DFT results

Compound, Space group, Case, Functional, Remark, Result, measured
CdF₆LiRb₂, Fm3̄m, -, LDA, -, formation enthalpy -2.55 eV atom⁻¹, -
Te₂W, Cmce, at the lattice parameters of MnTe₂, rev-vdW-DF2, -, theoretical E_gap 0.00 eV, "Te2W (1T', 6-layer polytype): band gap 0.06 eV (quantum spin Hall monolayer on bilayer graphene/6H-SiC, ARPES)"
MoTa₃W₂, Cmmm, -, r²SCAN, -, lattice parameter along the a axis 4.574 Å; unit-cell parameter b 13.67 Å; length of lattice vector c 6.445 Å; ρ_calc 16.59 g/cm^3; nearest-neighbor distance averaged over all atoms 2.787 Å; minimum distance from W to its nearest neighbors 2.789 Å, -
Zr5Au3, P4/mmm, -, r²SCAN, -, formation enthalpy -0.47 eV atom⁻¹, -
CoCsH₆Hg, P312, at 3 GPa, r²SCAN, doubtful, hole effective mass m_h* harmonically averaged over directions 7.370 m_0, -
C₂N₄Si, Pn3̄m, (001) in-plane biaxial strain of +3%, r²SCAN, -, energy relative to the unstrained structure -0.957 meV atom⁻¹; average in-plane stress (σ_xx + σ_yy)/2 (tensile > 0) -0.353 GPa, -
Pt4FeZn3, I4/mmm, -, GGA-PBEsol, -, formation enthalpy -0.45 eV atom⁻¹, -
AgCuIn₂, P6̄m2, -, HSE, -, theoretical E_gap 0.00 eV, -
LiZrPdAl, P-43m, -, WC, -, theoretical E_gap 0.00 eV, -
C₁₀H₁₈Br₂N₄S₂Sn, P1̄, -, r²SCAN+D3(BJ), -, softest optical mode frequency at q = 0 (negative if unstable) 36.65 cm-1, -
Nb₂PdTe₆, C2/m, -, r²SCAN+rVV10, -, electronic density of states near the Fermi level (within about 0.2 eV) 0.274 states/eV per atom, -
RuSi, Fm3̄m, -, PET-OMat-S (machine-learned potential), -, formation enthalpy 0.04 eV atom⁻¹, RuSi (phase not stated): formation enthalpy -67 kJ/mol (298 K)